Calculated properties

Ta4GeC3(10-10) surface (space group P6_3/mmc)
functional: r2SCAN+rVV10
surface energy per unit area: 2.47 J m-2

BaNi2P4(110) surface (space group Immm), non-spin-polarized
functional: r2SCAN
surface energy per unit area: 0.68 J m-2

Hf11Zr7N24(100) surface (space group Amm2)
functional: r2SCAN
surface energy per unit area: 1.45 J m-2

Mg5V6O10F2 (space group P4/mmm), (100) surface
functional: r2SCAN+U
surface energy per unit area: 1.25 J m-2

BaMg3Ag2(21-30) surface (space group P6/mmm)
functional: r2SCAN
surface energy per unit area: 0.72 J m-2

CuAu2TaTe4(001) surface (space group P-42c)
functional: r2SCAN
surface energy per unit area: 0.32 J m-2

Na4Ca4Mn8Sn3Sb5(001) surface (space group Pmm2)
functional: r2SCAN
surface energy per unit area: 0.35 J m-2

Y2Bi4O8Te (space group P4/mmm), (001) surface
functional: r2SCAN
remark: may be polar
surface energy per unit area: 0.68 J m-2

Ag2PdO3(201) surface (space group C2/m)
functional: r2SCAN
surface energy per unit area: 0.80 J m-2

UW4C4(110) surface (space group I4/m)
functional: r2SCAN
surface energy per unit area: 2.47 J m-2

hexagonal PtPb(20-21) surface
functional: r2SCAN
surface energy per unit area: 0.85 J m-2

Cs2PaUO6 (space group Fm-3m), (110) surface
functional: r2SCAN
surface energy per unit area: 0.81 J m-2

Fe7Ga4Al20(100) surface (space group Pm-3), non-spin-polarized
functional: PBEsol
surface energy per unit area: 1.62 J m-2

Zr5Te4 (space group I4/m), (120) surface
functional: r2SCAN
surface energy per unit area: 0.63 J m-2

RbAg2Au3 (space group Cmmm), (131) surface
functional: r2SCAN
surface energy per unit area: 0.66 J m-2

TiTa2S6(0001) surface (space group P-31m)
functional: r2SCAN+rVV10
surface energy per unit area: 0.20 J m-2

CaGeO3(2-1-13) surface (space group R-3)
functional: r2SCAN
surface energy per unit area: 0.82 J m-2

HgAs2(100) surface (space group P4_32_12)
functional: r2SCAN
surface energy per unit area: 0.40 J m-2

TiNbRu2(110) surface (space group Pm-3m)
functional: r2SCAN
surface energy per unit area: 2.26 J m-2

Ti2Ta2Ga5Sb3(001) surface (space group P2)
functional: r2SCAN+rVV10
surface energy per unit area: 1.44 J m-2

Li4Nd3Ge4(100) surface (space group Immm)
functional: r2SCAN
surface energy per unit area: 1.13 J m-2

AgO (space group P42/m), (101) surface
functional: r2SCAN
surface energy per unit area: 0.71 J m-2

LaTiO2N(121) surface (space group I2_12_12_1)
functional: r2SCAN
surface energy per unit area: 1.35 J m-2

ordered Sc0.5Al0.5N(210) surface (space group Pna2_1)
functional: r2SCAN
surface energy per unit area: 1.89 J m-2